Os3ReSi4 [#146]; DFT (r2SCAN); energy of formation: -0.34 eV per atom
PtOs3CaSb12 [#148]; DFT (r2SCAN); energy of formation: -0.30 eV per atom
CoMn2B [#62]; DFT (r2SCAN); energy of formation: -0.16 eV per atom
Sc3O4 [#13]; DFT (r2SCAN); energy of formation: -3.54 eV per atom
BeInAlSiAs4 [I-4]; r2SCAN+rVV10; energy of formation: -0.36 eV per atom
SnNaN [#186]; r2SCAN+rVV10; energy of formation: -0.21 eV per atom
Hf3CuSi3As3 [P4/nmm]; DFT (r2SCAN); energy of formation: -0.69 eV per atom
ZnFe4Zr [#216]; DFT (r2SCAN); energy of formation: -0.06 eV per atom
AlMgB4 [#65]; DFT (r2SCAN); energy of formation: -0.14 eV per atom
Al4Be16Rh3Ru [#6]; DFT (r2SCAN); energy of formation: -0.55 eV per atom
RbVCl6 [C2/c]; r2SCAN+rVV10; energy of formation: -1.57 eV per atom
AgAlSi2As4 [I-4]; r2SCANh; energy of formation: -0.20 eV per atom